Crystal	Symmetry	Theory	Result
HgCd3Se4	P-4m2, no. 115	HSE06	calculated Eg 1.04 eV
Ba4RuSi	P4/nmm, no. 129	r2SCAN	volumetric mass density 3.88 g/cc; cohesive energy (E_coh) 3.50 eV atom⁻¹; total DOS at the Fermi energy 0.36 per eV per atom
Sr4GeSiB4O14	P1, no. 1	G₀W₀@r²SCAN (with r²SCAN's spin-orbit coupling added)	calculated lowest direct energy gap at the G0W0 level including spin–orbit interaction 7.75 eV; calculated Eg,dir − Eg (G0W0+SOC) 0.00 eV
Hf4NbN5	I4/m, no. 87	PBEsol	ωln 21.2 meV; clean-limit London penetration depth 39 nm; clean-limit coherence length 113 nm; Fermi-surface variation of the superconducting energy gap Δ 66 %; λ × mean-squared phonon energy 796 meV²